r2SCAN meta-GGA gives a (10-11)-oriented surface of rhombohedral FeCo6 (R-3) a surface energy per unit area of 2.7 J m-2. r2SCAN meta-GGA gives Ca3Pd7As4 (C2/m) an incompressibility of 102 GPa. r2SCAN meta-GGA gives a (101)-oriented surface of tetragonal CaLa2SnN (P4/mmm) a surface energy per unit area of 0.9 J m-2. r²SCANh predicts that monoclinic Cu2Al2Se3S (C2) has a calculated direct gap E_g^dir of 2.42 eV, a calculated E_g (with SOC) of 2.40 eV, a mass density of 4.50 g/cc and an energy relative to the most stable decomposition products of 5 meV/atom.